Calculated properties

According to DFT-r2SCAN, SrYCu2O5 [P4/mmm] has an average spin moment per Cu atom including induced moments of 1.04 μB.

At the r2SCAN+rVV10 level, AmCuCs2Cl6 [Fm-3m] shows a minimum Cu–Cl interatomic distance of 2.49 Å, a minimum Am–Cl interatomic distance of 2.72 Å and a minimum Cs–Cl interatomic distance of 3.69 Å.

At the DFT-r2SCAN level, In2PdTi [P4/mmm] shows an absorption cross section per unit volume of a small sphere in water from 400 to 700 nm of 14 μm²/μm³ and an absorption cross section per unit volume of a small sphere in water from 700 to 1350 nm of 5.9 μm²/μm³.

According to DFT-r2SCAN, RhInGa2 [Cmcm] has a compression modulus of 107 GPa.

According to r2SCAN+rVV10, C4H6N4O [P21/c] has a Bader partial charge averaged over C sites of 0.88 e, a Bader partial charge averaged over H sites of 0.49 e, a Bader partial charge averaged over O sites of -1.29 e and a Bader partial charge averaged over N sites of -1.30 e.

At the DFT-r2SCAN level, Zn6PdZr2 [P-3m1] shows a shear modulus of elasticity of 37.4 GPa, a modulus of elasticity in tension of 101 GPa, a transverse contraction ratio of 0.36, a density of 7.85 g/cm^3, an inverse volume compressibility of 118 GPa and a universal anisotropy index (5G_V/GR + KV/KR − 6) of 1.9.

At the DFT-HSE06 level, Tl5CsBr6 [C2/m] shows a calculated minimum direct band gap of 3.34 eV, a calculated band gap in the presence of spin-orbit coupling of 3.04 eV and a calculated minimum direct band gap with spin-orbit coupling of 3.07 eV.

According to r2SCAN+rVV10, Pa3IBr7 [P3m1] has a minimum Pa–Br interatomic distance of 2.86 Å and a minimum Pa–I interatomic distance of 3.15 Å.